Calculated properties

[PET-OMat-S (machine-learned potential)] (101)-oriented tetragonal La2Sb surface (#129), 8.2 Å film: surface energy = 0.75 J m⁻²
[hybrid DFT (HSE06)] (311)-oriented cubic VMo surface (#227), 11.0 Å film (remark: doubtful: it includes the strain energy of another functional's geometry): surface energy = 3.35 J m⁻²
[r2SCAN+rVV10] (11-20)-oriented rhombohedral Hf2PSe surface (#160), 3.6 Å film (remark: doubtful: it includes the strain energy of another functional's geometry): surface energy = 1.34 J m⁻²
[DFT-PBEsol] (11-20)-oriented trigonal LaTiNi2Ge2 surface (#164), 6.1 Å film: surface energy = 1.80 J m⁻²
[LAK] (110)-oriented orthorhombic Sr2PtH6 surface (#64), 10.3 Å film (remark: doubtful: it includes the strain energy of another functional's geometry): surface energy = 0.61 J m⁻²
[SOGGA] BaPd5Ga2 (Immm), (010) surface, 10.6 Å film (remark: doubtful: it includes the strain energy of another functional's geometry): surface energy = 1.37 J m⁻²
[PET-OMat-S (machine-learned potential)] (100)-oriented orthorhombic BeCdSe2 surface (#33), 10.1 Å film: surface energy = 0.29 J m⁻²
[hybrid DFT (HSE06)] (11-20)-oriented rhombohedral Gd2CCl surface (#166), 7.3 Å film (remark: doubtful: it includes the strain energy of another functional's geometry): surface energy = 1.11 J m⁻²
[MACE-MPA-0 (machine-learned potential)] AgCuZn2 (R-3m), (11-20) surface, 4.1 Å film: surface energy = 0.91 J m⁻²
[MACE-MPA-0 (machine-learned potential)] Hf5In3 (P4/mmm), (110) surface, 6.5 Å film: surface energy = 1.44 J m⁻²
[hybrid DFT (HSE06)] (101)-oriented body-centered tetragonal elemental tin surface (#139), 7.7 Å film (remark: doubtful: it includes the strain energy of another functional's geometry): surface energy = 0.34 J m⁻²; vs experiment: Sn (phase not stated): mean surface energy = 0.68 J/m² (at melting point)
[DFT (LDA)] (10-11)-oriented trigonal U2PN2 surface (#164), 8.7 Å film (remark: doubtful): surface energy = 2.31 J m⁻²
[DFT-PBEsol] (10-10)-oriented hexagonal KPbBi surface (#186), 4.0 Å film: surface energy = 0.37 J m⁻²
[hybrid DFT (HSE06)] (100)-oriented orthorhombic Zr2ZnN surface (#63), 8.1 Å film (remark: doubtful: it includes the strain energy of another functional's geometry): surface energy = 2.16 J m⁻²
[rev-vdW-DF2] MoAlN2 (P3m1), (11-20) surface, 9.0 Å film (remark: doubtful: it includes the strain energy of another functional's geometry): surface energy = 1.45 J m⁻²
[rev-vdW-DF2] ScZrRuGa (P4mm), (110) surface, 9.2 Å film (remark: doubtful: it includes the strain energy of another functional's geometry): surface energy = 1.84 J m⁻²
[hybrid DFT (HSE06)] (110)-oriented wolframite-type ferrous molybdate surface (#13), 7.1 Å film (remark: doubtful: it includes the strain energy of another functional's geometry): surface energy = 1.40 J m⁻²
[PET-MAD-S 1.6 (machine-learned potential)] V3C (Cmcm), (010) surface, 12.6 Å film: surface energy = 2.89 J m⁻²
[DFT (r2SCAN)] (010)-oriented orthorhombic Fe5Si surface (#65), 17.7 Å film (remark: doubtful): surface energy = 2.76 J m⁻²
[DFT-PBEsol] (100)-oriented tetragonal Na2AgAsS4 surface (#82), 10.5 Å film: surface energy = 0.19 J m⁻²
[hybrid DFT (HSE06)] PtNi2Cu3 (Cm), (010) surface, 3.9 Å film (remark: doubtful: it includes the strain energy of another functional's geometry): surface energy = 1.31 J m⁻²
[vdW-DF2] (100)-oriented tetragonal LaZn3Si surface (#107), 8.3 Å film (remark: doubtful: it includes the strain energy of another functional's geometry): surface energy = 1.04 J m⁻²
[MS0] (10-10)-oriented hexagonal NbCr2 surface (#194), 12.6 Å film (remark: doubtful: it includes the strain energy of another functional's geometry): surface energy = 3.04 J m⁻²
[hybrid DFT (HSE06)] (010)-oriented orthorhombic Pd3Sb2 surface (#72), 21.7 Å film (remark: doubtful: it includes the strain energy of another functional's geometry): surface energy = 0.58 J m⁻²
[DFT (r2SCAN)] (100)-oriented triclinic TaNb3Mo surface (#2), 10.3 Å film: surface energy = 2.65 J m⁻²
[DFT-PBEsol] (100)-oriented orthorhombic Ba2CuO3 surface (#71), 7.5 Å film: surface energy = 0.96 J m⁻²
[HSE12s] (11-20)-oriented rhombohedral TaCoNiSi3 surface (#160), 3.9 Å film (remark: doubtful: it includes the strain energy of another functional's geometry): surface energy = 2.10 J m⁻²
[r2SCAN+SOC] (0001)-oriented rhombohedral V4Mo surface (#166), 8.7 Å film: surface energy = 3.17 J m⁻²
[CHGNet 0.3.0 (machine-learned potential)] Gd2AgZn (P4/mmm), (110) surface, 7.6 Å film: surface energy = 0.55 J m⁻²
[N12-SX] (100)-oriented tetragonal FrTl2Cl3 surface (#139), 7.0 Å film (remark: doubtful: it includes the strain energy of another functional's geometry): surface energy = 0.18 J m⁻²
[rev-vdW-DF2] (110)-oriented tetragonal BaPdP surface (#109), 12.4 Å film (remark: doubtful: it includes the strain energy of another functional's geometry): surface energy = 0.79 J m⁻²
[DFT-PBEsol] (110)-oriented tetragonal TiMnRh2 surface (#123), 4.3 Å film: surface energy = 2.06 J m⁻²